When an F atom (in C2H6FSi; bonded to Si, and to Al of the surface) of reacted SiMe3F (split into C2H6FSi (on Al and O) and CH3 (on Al)) on bare α-Al2O3(0001) (coverage 0.73 per nm²) is calculated with PBEsol ΔSCF on r2SCAN+rVV10 geometries (remark: not checked against measurements; other products may be lower), the core-level F 1s binding-energy shift (relative to F bonded to Si in gaseous SiMe3F) is 0.84 eV.

When SiCl2N(CH3)2 on the silicon-terminated (021) surface of C49-phase TiSi2 (lattice parameters a < c < b) is calculated with rev-vdW-DF2, the smallest bond length between N of the adsorbate and Si of the surface is 1.97 Å, the smallest bond length between Si of the adsorbate and Ti of the surface is 2.61 Å, the shortest bond between an Si atom of the adsorbate and an Si atom of the surface is 2.82 Å, the r(C–N) within the adsorbate is 1.49 Å, the r(N–Si) within the adsorbate is 1.93 Å and the maximum Si-Cl bond length within the adsorbate is 2.16 Å.

We ran HSE06+rVV10 on r2SCAN+rVV10 geometries on one Sn atom on free-standing graphene with a single C vacancy whose 3 rim atoms are replaced by N (remark: the same calculation in r2SCAN+rVV10 missed its lab check) and found that its binding energy at the most stable site, relative to the free atom (positive = bound) is 4.57 eV, its energy at the top of the pass-through barrier, relative to the atom far from the sheet is 0.95 eV, its most favourable site energy, adatom on the perfect sheet taken as zero is -4.12 eV and its saddle-point energy for permeation through the sheet, relative to an adatom on the pristine sheet is 1.41 eV.

We ran r2SCAN-D4//ωB97X-D3(BJ) on cleavage of the Rh(CO)3–Br bond in gas-phase RhBr(CO)3 (remark: not checked against measurements) and found that its bond dissociation energy at 0 K is 3.22 eV.

When the reaction O-H* + Mo(cht)(CO)3 → O-Mo(CO)3(cht·H)* (Mo(cht)(CO)3 = tricarbonyl(cycloheptatriene)molybdenum) at a full inhibitor layer of bis(dimethylamino)dimethylsilane (bound by SiMe2(NMe2)2 + H* → SiC4H12N* + C2H7N; 2.1 per nm²), less one molecule per cell, on a-SiO2 slab with 4.1 surface OH per nm² (1.45 nm² of surface per supercell) is calculated with ωB97M-V//r2SCAN+rVV10 (remark: not checked against measurements; a lower path may exist; one patch of a glass that a learned potential made; the reference layer relaxed to a lower form; the slab has a lower form), the TS energy relative to separated reactants is 0.70 eV, the activation energy from the adsorbed state is 1.59 eV and the shift of the transition-state energy by the inhibitor, inhibited less uninhibited surface, each at its best site is 0.67 eV.

We ran r2SCAN+rVV10//rev-vdW-DF2 on the reaction Al(N(CH3)2)2I* → Al(N(CH3)2)I* + N(CH3)2* on Al/Sc-terminated Al3Sc(111) (remark: this method puts whole depositions too far uphill) and found that its reaction energy at infinite separation of the adsorbed species is 0.12 eV.

We ran CCSD(T)//ωB97X-D3(BJ) on the OsI⁻ + I dissociation channel of electron attachment to an isolated OsI2 molecule (remark: not checked against measurements; includes a large, rough spin-orbit shift) and found that its thermodynamic energy threshold E_thr at 0 K is 0.97 eV.

We ran r2SCAN+rVV10//rev-vdW-DF2 on Mo(CH2CHCH2)(CO)2* → Mo(CH2CHCH2)(CO)* + CO* on Mo(110) (remark: this method puts whole depositions too far uphill) and found that its reaction energy at infinite separation of the adsorbed species is 0.08 eV.

We ran optB88-vdW//rev-vdW-DF2 on the reaction WH2Cp2* → WHCp2* + H* on W(110) (remark: this method puts whole depositions too far uphill) and found that its reaction energy at infinite separation of the adsorbed species is -0.10 eV.

When the gas-phase dissociative electron attachment e⁻ + RhCl2Br → RhClBr + Cl⁻ is calculated with r2SCAN-D4//ωB97X-D3(BJ) (remark: not checked against measurements; a ground state's spin is unsure), the thermodynamic energy threshold E_thr at 0 K is -1.19 eV.

We ran DFT (r2SCAN) on LuCd3 (Cmcm) (r²SCAN geometry, c < a < b setting) and found that its G/A (ballistic) across (111) is 0.531 ×10¹⁵ S/m².

We ran transition-state theory on r2SCAN+rVV10 on aniline adsorbed on clean iridium (111) surface (1.02 nm² of surface per supercell) and found that its Arrhenius activation energy of molecular desorption at 250 °C is 2.88 eV, its log10 of the desorption prefactor of the molecularly adsorbed species in s⁻¹ at 250 °C is 20.6, its log10(k_des/s⁻¹) for molecular desorption at 150 °C is -13.8, its log10(k_des/s⁻¹) for molecular desorption at 250 °C is -7.2, its log10(k_des/s⁻¹) for molecular desorption at 350 °C is -2.8 and its log10(k_des/s⁻¹) for molecular desorption at 450 °C is 0.4.

When a pair of neutral Mn and W atoms in vacuum (for the lowest-energy unrestricted determinant found) is calculated with scalar-relativistic r2SCAN, the difference between the numbers of majority- and minority-spin electrons at 1.3 Å is 1, the difference between the numbers of majority- and minority-spin electrons at 1.4 Å is 1, the difference between the numbers of majority- and minority-spin electrons at 1.5 Å is 1 and the difference between the numbers of majority- and minority-spin electrons at 1.6 Å is 1.

When LaCuSb2 (P4/nmm) (cell and coordinates from the r²SCAN meta-GGA) is calculated with r2SCAN with spin–orbit coupling + Boltzmann transport with a constant mean free path (remark: not checked against measurements; without dispersion, so weakly bound layers or chains may lie too far apart), the [ρ(B) − ρ(0)]/ρ(0) (orbital, B ⊥ J, mean of three axes, Bλ = 100 T nm) is 1.9 %, the [ρ(B) − ρ(0)]/ρ(0) (orbital, B ⊥ J, mean of three axes, Bλ = 1000 T nm) is 63 %, the longitudinal orbital magnetoresistance Δρ/ρ at Bℓ = 100 T nm, averaged over three axes is 0.99 % and the longitudinal orbital magnetoresistance Δρ/ρ at Bℓ = 1000 T nm, averaged over three axes is 22 %.

We ran DFT (r2SCAN) on a Ga atom (neighbours O at 1.82, 1.86 and 1.86 Å; nearest metal Zn at 2.88 Å; 1.59 Å from the defect) with the most spin in its sphere at an O vacancy (charge +1; the missing O was bonded to 1 Ga and 3 Zn; nearest metals Ga at 1.6 Å, Zn at 2.0 Å, Zn at 2.1 Å, Zn at 2.3 Å and Zn at 3.3 Å) in amorphous In-Ga-Zn oxide (In:Ga:Zn = 1:1:2) (remark: not checked against measurements; a learned potential made the glass; this method's Ga and In couplings were 30 to 70% too small in two measured radicals; the isotropic part lacks core polarization; this form is never the stable one in HSE06) and found that its isotropic hyperfine parameter for ⁶⁹Ga is 1183 MHz, its smallest-magnitude principal component of the ⁶⁹Ga HFC tensor is 1121 MHz, its ⁶⁹Ga hyperfine coupling Ayy (intermediate-magnitude principal value) is 1124 MHz and its gallium-69 principal hyperfine parameter A of largest magnitude is 1305 MHz.

When oxygen vacancy in amorphous InGaZnO4 (168-atom cell, configuration 5) is calculated with HSE06 (relaxed in HSE06) + transition-state theory with r2SCAN prefactors (remark: a learned potential made the glass; not checked against measurements; corrected for the glass's own relaxation), the log₁₀(D / cm² s⁻¹) in charge state +2 at 100 °C is -17.6, the log₁₀(D / cm² s⁻¹) in charge state +2 at 200 °C is -14.2, the log₁₀(D / cm² s⁻¹) in charge state +2 at 300 °C is -12.0 and the log₁₀(D / cm² s⁻¹) in charge state +2 at 400 °C is -10.5.

When a substrate-free HfO2 film 6 cation layers thick, cut parallel to the (-111) plane of the monoclinic P21/c crystal (clean surface) is calculated with one-shot HSE06 on r2SCAN+rVV10 orbitals and geometries (remark: not checked against measurements; the k-mesh can miss a band edge), the VBM depth below the mean vacuum level of the two faces is 7.60 eV, the electron affinity referenced to the mean vacuum level of the two surfaces is 2.20 eV and the calculated band gap Eg (counting any surface states) is 5.41 eV.

When gaseous CHBr3 (name: tribromomethane) is calculated with binary-encounter-Bethe (BEB) theory on Hartree-Fock orbitals with an ωB97M-V threshold (remark: not checked against measurements), the total ionization cross section at an incident electron energy of 12 eV is 0.441 Å², the total ionization cross section at an incident electron energy of 15 eV is 2.53 Å², the total ionization cross section at an incident electron energy of 20 eV is 5.94 Å², the total ionization cross section at an incident electron energy of 30 eV is 10.2 Å², the total ionization cross section at an incident electron energy of 50 eV is 13.2 Å² and the total ionization cross section at an incident electron energy of 70 eV is 13.6 Å².

When vanadium on Mo's site beside a vacancy of Se in free-standing monolayer 2H-MoSe2 is calculated with dielectric-dependent range-separated hybrid r2SCAN, the ground-state charge for electron chemical potential at midgap is -1 e, the upper limit of the stable charge-state range is 1 e and the stable charge state, min. is -1 e.

We ran DFT (PBEsol) on the polar Pca2₁ phase of HfO2 with 12.5 cat.% La and compensating vacancies on 3.12% of O sites ((001) film, εxx = εyy = -2%, single SQS cell (Hf28La4O62)) (remark: not checked against measurements; the polar phase is strongly distorted) and found that its a-axis length is 5.156 Å, its lattice constant b is 4.989 Å and its c-axis length is 5.217 Å.

When the reaction Br(g) → Br(surface) on Br/Cu(110) with 16.7 Br atoms nm⁻² adsorbed on the originally clean surface (periodic surface cell, 0.72 nm² in area) is calculated with rev-vdW-DF2//r2SCAN+rVV10 (remark: r2SCAN+rVV10 missed its lab check; a rebuilt layer, which a real surface needn't reach), the average reaction energy from zero to this coverage is -2.49 eV.

When the complexation equilibrium [MoF5(H2O)]⁻(aq) + F⁻(aq) ⇌ [MoF6]²⁻(aq) + H2O is calculated with PBE0-D3(BJ)/SMD//B3LYP-D4 with no outer waters (remark: the same calculation in ωB97M-V/SMD missed its lab check; the method's mean absolute error on like measurements is 8.8 log units), the log10 of the complex formation constant at 25 °C is 14.3.

We ran PBEsol + a Boltzmann size-effect model on hcp Pb (grain-boundary-free, perfectly rough surfaces (p = 0), orientationally averaged) (remark: the phonons aren't converged; the lattice has imaginary phonons at 295 K in one or more functionals) and found that its thin-film resistivity at 295 K and 5 nm thickness is 23.0 μΩ cm, its thin-film resistivity at 295 K and 10 nm thickness is 18.8 μΩ cm, its thin-film resistivity at 295 K and 20 nm thickness is 16.6 μΩ cm and its thin-film resistivity at 295 K and 50 nm thickness is 15.3 μΩ cm.

When the O atom (of those within 4 Å) whose 1s level changes most at an O vacancy holding one H (charge +1) in amorphous In-Ga-Zn oxide (In:Ga:Zn = 3:1:1) is calculated with r2SCAN ΔSCF (remark: not checked against measurements; a learned potential made the glass; without the cell's charged background, about 0.2 eV higher per unit of positive charge; some sites include a lasting rearrangement of the glass), the mean O 1s core-level binding-energy shift over 12 sites (relative to the O mean in the defect-free film) is 0.18 eV, the XPS binding-energy shift of O 1s from the oxygen average in the defect-free film (lowest value among 12 sites) is -0.34 eV and the ΔBE(O 1s) relative to the O mean in the defect-free film (max of 12 sites) is 1.09 eV.

When an O atom (bonded to 1 Si at 1.57 Å and 1 Hf at 1.95 Å with an angle of 165°; 2.6 Å from the defect's centre; 0.7 Å into the amorphous SiO2 from the interface) at an O vacancy (charge -2; 1.8 Å into the monoclinic HfO2 from the interface) in a stack of monoclinic HfO2(001) on amorphous SiO2 is calculated with HSE06 ΔSCF (remark: atoms' shifts narrowly missed their lab check; one small model of the interface), the O 1s CLS vs. the same atom with the defect absent is -0.62 eV.

When a free-standing 0.55 nm diameter [10-10] nanowire of Os (P63/mmc) (8 atoms per repeat) is calculated with PBEsol on rescaled r2SCAN geometries (remark: this method missed its lab check on elements' work functions), the work function Φ is 4.77 eV.

When an oxygen interstitial (O_i) in beta-Si3N4 (P6_3/m) (spin magnetic moments of 1 and 0 μB in charge states -1 and -2, respectively) is calculated with DFT (r2SCAN) (remark: one charge is never the lowest (negative U); the carrier changes its orbital on the way; one vibration describes it poorly; such barriers missed their lab check, and real ones can be far lower), the classical barrier for electron capture at charge state -1 (configuration-coordinate diagram) is 0.67 eV.

We ran RPBE//rev-vdW-DF2 on Al(CH2CHCH2)I* dissociation into AlI* and CH2CHCH2* on the Al/Co-terminated CoAl(110) surface (remark: an earlier saddle may be higher) and found that its activation barrier relative to the adsorbed reactant is 0.08 eV.

When Ruddlesden-Popper Sr2TiO4 with 2 K for Sr and 2 Ta for Ti in 4 formula units (lowest arrangement found, stress-free, space group P4mm, the ideal Ruddlesden-Popper cell's axes a ≤ b) is calculated with DFT (LDA) (remark: the same calculation in r2SCAN+rVV10 missed its lab check; functionals disagree on whether it's polar; the cell is polar, so this may be a frozen ferroelectric's response; its symmetry isn't settled), the wavenumber of the soft transverse optical phonon polarised along a is 39 cm-1, the wavenumber of the soft transverse optical phonon polarised along b is 39 cm-1, the ω_soft (E ∥ c) is 124 cm-1, the soft-mode fraction of the ionic dielectric constant along a is 0.79, the proportion of the ionic dielectric response along b arising from the soft phonon is 0.79 and the c-axis soft-mode contribution normalized to the c-axis ionic dielectric constant is 0.16.

When the gas-phase ion-pair formation e⁻ + PtI2 → PtI⁺ + I⁻ + e⁻ is calculated with CCSD(T)//ωB97X-D3(BJ) (remark: not checked against measurements), the thermodynamic energy threshold E_thr at 0 K is 8.39 eV.

When a-Ga2O3:H_i is calculated with HSE06 (relaxed in HSE06) + transition-state theory with r2SCAN prefactors (remark: a learned potential made the glass; the activation energy is too high, to judge by measurements), the σ(Ea) of the defect diffusivity across samples, q = +1, T = 100–400 °C is 0.15 eV.

When the aqueous reaction Si(NH2)3(NHSi(OH)3) + H3PO4 → Si(NH2)3(OP(O)(OH)2) + Si(OH)3(NH2) (undissociated molecules at 1 mol/L in pure water, no explicit solvent) is calculated with LC-ωPBE-D3(BJ)/SMD//B3LYP-D4 (remark: checked against only a few measurements), the free-energy change ΔG from reactants to products at 25 °C is -76.5 kJ/mol.